Calculated properties

When the (10-10) facet of D019 trititanium aluminide (4.9 Å film) is calculated with rVV10 (remark: doubtful: it includes the strain energy of another functional's geometry), the specific surface energy is 2.21 J/m2.
When the (100) facet of ordered Hg0.5Zn0.5Te [Pmn21] (6.6 Å film) is calculated with r²SCAN+rVV10, the specific surface energy is 0.34 J/m2.
When the (100) facet of Rh3Al [I4/mmm] (3.8 Å film) is calculated with r²SCAN, the specific surface energy is 2.46 J/m2.
When the (010) facet of SrLaAuSTe2 [Cmcm] (21.6 Å film) is calculated with PBEsol+D3(BJ) (remark: doubtful: it includes the strain energy of another functional's geometry), the specific surface energy is 0.97 J/m2.